{"formula": "B-type dysprosium(III) oxide", "case": "nitrogen interstitial defect", "xc": "r2SCAN, against HSE06's band edges", "remark": "4f levels left out", "position of the defect's donor level below E_CBM [eV]": 3.31, "acceptor transition level relative to the valence band maximum [eV]": 2.60, "ionisation energy of the defect's deepest level with respect to the closer band edge [eV]": 2.60}
{"formula": "ordered InSb0.125As0.875", "sg": "No. 216", "case": "aluminum interstitial defect", "xc": "a hydrogen-like model (on r2SCAN+rVV10's band mass)", "remark": "a hydrogen-like estimate", "position of the defect's donor level below E_CBM [eV]": 0.00, "ionisation energy of the defect's deepest level with respect to the closer band edge [eV]": 0.03}
{"formula": "ZnH2C4O4", "sg": "C2/c", "case": "V on C's site", "xc": "r2SCAN, against HSE06's band edges", "position of the defect's donor level below E_CBM [eV]": 1.94, "acceptor transition level relative to the valence band maximum [eV]": 4.45, "ionisation energy of the defect's deepest level with respect to the closer band edge [eV]": 1.94, "defect emission peak energy [eV]": 2.09, "classical barrier for nonradiative carrier capture [eV]": 1.65}
{"formula": "Bi2Se3 (bismuth triselenide)", "sg": "No. 12", "case": "copper interstitial defect", "xc": "a hydrogen-like model (on r2SCAN+rVV10's band mass)", "remark": "a hydrogen-like estimate", "position of the defect's donor level below E_CBM [eV]": 0.00}
{"formula": "low quartz (silicon dioxide)", "case": "sodium interstitial defect", "xc": "r2SCAN, against HSE06's band edges", "position of the defect's donor level below E_CBM [eV]": 1.25, "ionisation energy of the defect's deepest level with respect to the closer band edge [eV]": 1.25}
{"formula": "CsYS2", "sg": "R-3m", "case": "P on S's site", "xc": "r2SCAN+rVV10, against HSE06's band edges", "position of the defect's donor level below E_CBM [eV]": 2.17, "acceptor transition level relative to the valence band maximum [eV]": 1.39, "ionisation energy of the defect's deepest level with respect to the closer band edge [eV]": 1.39}
{"formula": "Ag3SbS4", "sg": "No. 31", "case": "nitrogen interstitial defect", "xc": "r2SCAN, against HSE06's band edges", "position of the defect's donor level below E_CBM [eV]": 0.54, "acceptor transition level relative to the valence band maximum [eV]": 0.91, "ionisation energy of the defect's deepest level with respect to the closer band edge [eV]": 0.54}
{"formula": "ZnHfN2", "sg": "No. 156", "case": "nitrogen vacancy", "xc": "r2SCAN+rVV10, against HSE06's band edges", "position of the defect's donor level below E_CBM [eV]": 0.77, "acceptor transition level relative to the valence band maximum [eV]": 2.65, "ionisation energy of the defect's deepest level with respect to the closer band edge [eV]": 0.77}
{"formula": "Y2ScN3", "sg": "No. 164", "case": "magnesium interstitial defect", "xc": "a hydrogen-like model (on r2SCAN's band mass)", "remark": "a hydrogen-like estimate", "position of the defect's donor level below E_CBM [eV]": 0.00, "ionisation energy of the defect's deepest level with respect to the closer band edge [eV]": 0.00}
{"formula": "Hg3SeS2", "sg": "No. 9", "case": "beryllium interstitial defect", "xc": "a hydrogen-like model (on r2SCAN+rVV10's band mass)", "remark": "a hydrogen-like estimate", "position of the defect's donor level below E_CBM [eV]": 0.00, "ionisation energy of the defect's deepest level with respect to the closer band edge [eV]": 0.01}
{"formula": "Ag3SbSe2S2", "sg": "No. 5", "case": "magnesium interstitial defect", "xc": "r2SCAN+rVV10, against HSE06's band edges", "position of the defect's donor level below E_CBM [eV]": 0.26, "ionisation energy of the defect's deepest level with respect to the closer band edge [eV]": 0.30}
{"formula": "Mg2CdSeS2", "sg": "No. 36", "case": "fluorine interstitial defect", "xc": "r2SCAN+rVV10, against HSE06's band edges", "position of the defect's donor level below E_CBM [eV]": 2.23, "acceptor transition level relative to the valence band maximum [eV]": 1.20, "ionisation energy of the defect's deepest level with respect to the closer band edge [eV]": 1.20}